Simulation summary

In5 Rh1 Zr1 (P4/mmm, tetragonal) by r²SCAN => mean atoms-in-molecules (AIM) basin volume for Zr 17.5 Å³, mean atoms-in-molecules (AIM) basin volume for Rh 20.7 Å³, mean atoms-in-molecules (AIM) basin volume for In 22.7 Å³